Calculated properties

When splitting of Mo(CO)₅* into co-products Mo(CO)₄* and CO* on the (321) face of molybdenum is calculated with harmonic transition-state theory on optB88-vdW//rev-vdW-DF2 (remark: the same calculation in rev-vdW-DF2 missed its lab check on barriers; the barrier may be too low, as DFT didn't follow the whole path), the log10 of the forward rate constant in s⁻¹ (200 °C) is 11.6, the log10 of the forward rate constant in s⁻¹ (300 °C) is 11.9, the log10 of the forward rate constant in s⁻¹ (400 °C) is 12.0 and the log10 of the backward rate constant in s⁻¹ (300 °C, per site at unit coverages) is 2.5.